[TASK on r2SCAN geometries] ZnTe (F-43m) with Ga on 1.56% of the Zn sites (2.8×10²⁰ cm⁻³), periodic array of neutral dopants, at the undoped r2SCAN+rVV10 lattice, no spin-orbit coupling (remark: not checked against measurements): calculated mean energy of the majority-spin Ga s level in the gap relative to the VBM = 1.81 eV, calculated majority-spin Ga s in-gap band minimum relative to the VBM = 1.61 eV, calculated maximum energy of the majority-spin Ga s-derived gap states above the VBM = 1.86 eV, occupancy of the majority-spin in-gap Ga s level = 100 %, Ga weight of the majority-spin Ga s gap level = 31 %